Computed values

PET-OMAD-S (machine-learned potential) run on AlWCAs [P3m1] finished: bulk modulus B = 146 GPa